Calculated properties

When Cu$_{3}$Rh$_{2}$ (space group I4/mmm, No. 139) is calculated with TASK, the electronic DOS in a window of about ±0.2 eV centered on the Fermi energy is 0.835 states/eV per atom, the spin polarization P close to the Fermi level is -50.84 % and the largest on-site spin moment is 0.769 μB.

We ran PET-OMAD-S (machine-learned potential) on Hf2ZrTe3H6 (space group Cm) and found that its mean atomic volume is 13 Å^3/atom.

We ran GGA-PBEsol on B4Al2N3P3 (space group C222) and found that its ΔE$_{f}$ is -0.3 eV/atom.

When Ag2TlBiCl6 (space group R3) (+3% biaxial strain in the (0001) plane) is calculated with GGA-PBEsol, the ΔE vs. the undeformed cell is 4.195 meV atom⁻¹ and the direction-averaged in-plane stress σ$_{ip}$ (positive for tension) is 0.849 GPa.

When Ga5NPAs3 (space group Cm) is calculated with GFN1-xTB (tight binding), the Θ$_{D}$ (elastic) is 319.8 K.

When Al$_{3}$InSbAs$_{3}$ (space group P3m1, No. 156) is calculated with GW (G0W0@HSE06), the calculated direct gap E$_{g}$,dir is 1.433 eV.

We ran LDA on HfSi$_{4}$C$_{5}$ (space group Cm, No. 8) (remark: doubtful: it includes the strain energy of another functional's geometry) and found that its ΔE$_{f}$ is 0.5 eV/atom.

When BaSr3Cu2O4Se2 (space group I4mm) is calculated with r2SCAN+rVV10, the calculated bandgap energy is 0.0 eV.

When In$_{5}$PAs$_{4}$ (space group I-4m2, No. 119) is calculated with r²SCAN (remark: doubtful: the gap is so narrow that the bands may be inverted), the electron effective mass m* is 0.02 m_0.

When ZrSc$_{2}$Ba$_{3}$S$_{7}$O$_{2}$ (space group C2/m, No. 12) is calculated with GGA-PBEsol, the mean atomic volume is 22 Å^3/atom.

We ran GGA-PBEsol on Ni$_{5}$SiAs (space group P4/mmm, No. 123) and found that its K$_{0}$ is 206 GPa.

When LiAgNaSb (space group P6$_{3}$mc, No. 186) (+1% biaxial strain in the (0001) plane, other dimensions held) is calculated with HSE, the calculated direct gap E$_{g}$,dir is 0.369 eV, the ΔE vs. the undeformed cell is 0.944 meV atom⁻¹ and the direction-averaged in-plane stress σ$_{ip}$ (positive for tension) is 0.862 GPa.